DFT results

AlAuIn5N7 in R3m was studied in vdW-DF2, where its DOS within ~0.4 eV of E_F equals 0.215 states/eV per atom.
Pt7Co in I4/mmm was studied in PBEsol (remark: not the ground state), where its DOS within ~0.4 eV of E_F equals 1.458 states/eV per atom, its largest atomic spin magnetic moment equals 2.036 Bohr magnetons and its highest phonon frequency at q = 0 for the cell used in the calculation equals 213.2 cm^-1.
NbZr5C5 in C2/m (+0.75% [001] uniaxial strain) was studied in r2SCAN+D3(BJ)-ATM, where its DOS within ~0.4 eV of E_F equals 0.313 states/eV per atom, its strain-induced change in total energy equals 0.873 meV/atom and its uniaxial stress (+ tensile, − compressive) equals 2.696 GPa.
PbAs in C2/m (-4.5% uniaxial strain along [001]) was studied in r2SCAN-L, where its DOS within ~0.4 eV of E_F equals 0.192 states/eV per atom.
Within PBEsol, In3TiC3 in P63/mmc is found to have a DOS within ~0.4 eV of E_F of 0.472 states/eV per atom, a G_Hill of 36.94 GPa, an isotropic Young's modulus in the Voigt–Reuss–Hill (VRH) scheme of 99.53 GPa, a second-order elastic constant C11 of 226.8 GPa, a second-order elastic constant C12 of 135.4 GPa and a second-order elastic constant C13 of 71.09 GPa.
Within r2SCAN+SOC, ordered Ti2MnRh2AuAl1.5Ga0.5 in Fmm2 is found to have a DOS within ~0.4 eV of E_F of 0.373 states/eV per atom.
W3NbS7Se in P3m1 (under biaxial strain of +0.75% in the (0001) plane) was studied in r2SCAN+D3(BJ), where its DOS within ~0.4 eV of E_F equals 0.203 states/eV per atom.
Pd2AgCu3 in I4/mmm (I4/mmm order with 67% unlike pairs) was studied in r2SCAN, where its DOS within ~0.4 eV of E_F equals 0.262 states/eV per atom and its total energy with respect to the P4/mmm-ordered phase equals -7.664 meV/atom.
pyrochlore Ru2Lu2O7 was studied in MVS, where its DOS within ~0.4 eV of E_F equals 0.379 states/eV per atom, its spin polarisation in the vicinity of the Fermi level equals -99.35 % and its largest atomic spin magnetic moment equals 1.614 Bohr magnetons.
Ni2CuMg5O8 in P4/mmm was studied in r2SCAN+rVV10 (remark: doubtful), where its DOS within ~0.4 eV of E_F equals 0.074 states/eV per atom, its spin polarisation in the vicinity of the Fermi level equals 72.05 % and its largest atomic spin magnetic moment equals 1.689 Bohr magnetons.
Within PBEsol, ZrCr4Se8 in P-3m1 (under biaxial strain of +0.75% in the (0001) plane) is found to have a DOS within ~0.4 eV of E_F of 0.422 states/eV per atom, a spin polarisation in the vicinity of the Fermi level of 54.20 %, a largest atomic spin magnetic moment of 2.760 Bohr magnetons, a strain-induced change in total energy of 0.735 meV/atom and a mean in-plane normal stress in the tension-positive convention of 0.901 GPa.
Within r2SCAN+rVV10, Mn5Ca5O13 in P4/m (remark: not the ground state) is found to have a DOS within ~0.4 eV of E_F of 0.064 states/eV per atom, a spin polarisation in the vicinity of the Fermi level of 99.98 % and a largest atomic spin magnetic moment of 3.290 Bohr magnetons.
Within HSE06, mu-phase Ni7Ta6 is found to have a DOS within ~0.4 eV of E_F of 0.719 states/eV per atom.
Within PBEsol, ZrSc4S in C2/c is found to have a DOS within ~0.4 eV of E_F of 1.036 states/eV per atom.
TiTeSe in P-3m1 was studied in r2SCAN+rVV10, where its DOS within ~0.4 eV of E_F equals 0.422 states/eV per atom.
Ca3Nb2TiO9 in P-3m1 was studied in PBEsol, where its DOS within ~0.4 eV of E_F equals 0.212 states/eV per atom.
CuCo2NbTi in P42/mnm was studied in HISS, where its DOS within ~0.4 eV of E_F equals 0.465 states/eV per atom.
Within PBEsol, Ni2BC in P21/m is found to have a DOS within ~0.4 eV of E_F of 0.413 states/eV per atom and a total energy with respect to the Amm2-ordered phase of 15.69 meV/atom.
Within r2SCAN, C8H6N2O2Te4 in P-1 (under biaxial strain of +1% in the (010) plane) is found to have a DOS within ~0.4 eV of E_F of 0.088 states/eV per atom.
Within LDA, Al3Co2Cu in I4/mmm is found to have a DOS within ~0.4 eV of E_F of 0.489 states/eV per atom.
Within r2SCAN, Ni2PdCu3Fe6 in P4/mmm (under biaxial strain of -0.75% in the (001) plane) is found to have a DOS within ~0.4 eV of E_F of 0.616 states/eV per atom, a spin polarisation in the vicinity of the Fermi level of -55.92 %, a largest atomic spin magnetic moment of 3.033 Bohr magnetons, a strain-induced change in total energy of 1.082 meV/atom and a mean in-plane normal stress in the tension-positive convention of -1.824 GPa.
CuGeF6 in P-3 was studied in BEEF-vdW (remark: doubtful: the average over energy may be far from the value at the Fermi level itself, and can even change the other way), where its DOS within ~0.4 eV of E_F equals 0.336 states/eV per atom.
Ca2CrO4 in I4/mmm (spins alternating (001) planes) was studied in r2SCAN, where its DOS within ~0.4 eV of E_F equals 0.302 states/eV per atom and its largest atomic spin magnetic moment equals 1.920 Bohr magnetons.
Within PBEsol, ordered Cd0.25Hg0.75Ge0.5Si0.5P2 in C2 is found to have a DOS within ~0.4 eV of E_F of 0.194 states/eV per atom.
Pd5P in C2/m was studied in mBEEF, where its DOS within ~0.4 eV of E_F equals 0.576 states/eV per atom.
Within SCAN, In6N2P3Sb in Pm is found to have a DOS within ~0.4 eV of E_F of 0.091 states/eV per atom.
VCr3MgSe8 in R3m (in the MgCr3VS8 lattice) was studied in PBEsol (remark: doubtful: this method may have relaxed the cell to another structure than the given one), where its DOS within ~0.4 eV of E_F equals 0.452 states/eV per atom, its spin polarisation in the vicinity of the Fermi level equals -40.82 % and its largest atomic spin magnetic moment equals 0.905 Bohr magnetons.
Within r2SCAN+rVV10, ordered Sn0.75Si0.75Ge0.5C in P3m1 (at 2 GPa) is found to have a DOS within ~0.4 eV of E_F of 0.123 states/eV per atom.
Within WC, GaRu2V in P42/mmc (remark: doubtful) is found to have a DOS within ~0.4 eV of E_F of 0.481 states/eV per atom.
Within TPSS, PtPdIr2Ca4N4 in Fmmm is found to have a DOS within ~0.4 eV of E_F of 0.353 states/eV per atom.
Within r2SCAN+rVV10, TaMo2TiTe8 in Pmm2 is found to have a DOS within ~0.4 eV of E_F of 0.584 states/eV per atom.
Within PBEsol, WLaO4 in C2/c (under biaxial strain of -1% in the (010) plane) is found to have a DOS within ~0.4 eV of E_F of 0.422 states/eV per atom, a strain-induced change in total energy of 1.767 meV/atom and a mean in-plane normal stress in the tension-positive convention of -2.174 GPa.